First-principles data

Formula  Case  Functional  Remark  log10 of the site-normalized net reaction rate in s⁻¹ at 150 °C, with competing channels neglected  log10 of the site-normalized net reaction rate in s⁻¹ at 250 °C, with competing channels neglected  log10 of the site-normalized net reaction rate in s⁻¹ at 350 °C, with competing channels neglected
OH-terminated monoclinic HfO2(-111) (2.3 terminal and 2.3 bridging OH nm⁻²)  reaction Ru(tmm)(CO)3 → RuC7H6O3* (in which the surface's O-H bond parts; Ru(tmm)(CO)3 = tricarbonyl(trimethylenemethane)ruthenium) at a full inhibitor layer of (dimethylamino)trimethylsilane (bound by SiMe3(NMe2) + H* → SiC3H9* + C2H7N; 3.1 per nm²), 1.31 nm² supercell, gas pressure 10 Pa  transition-state theory on ωB97M-V//r2SCAN+rVV10  not checked against measurements; a higher saddle may lie on the way; other bonds change too; the product can fall back, so it assumes a further step that takes 1 s; with estimated vibrations  -47.2  -41.1  -36.9
Si0.5Ge0.5(100) with OH on the Si end and H on the Ge end of each dimer, placed on alternate sides of the row  reaction O-[C3H9Si]* + Hf(NMe2)4 → O-Hf(NMe2)3* + [C3H9Si]NMe2 (Hf(NMe2)4 = tetrakis(dimethylamido)hafnium) at a full inhibitor layer of (dimethylamino)trimethylsilane (bound by SiMe3(NMe2) + H* → SiC3H9* + C2H7N; 3.3 per nm²), less one molecule per cell,, 1.22 nm² supercell, gas pressure 10 Pa  transition-state theory on optB88-vdW//r2SCAN+rVV10  not checked against measurements; from a constrained structure, not a true saddle; one random arrangement of the alloy; with estimated vibrations  -24.4  -21.0  -18.6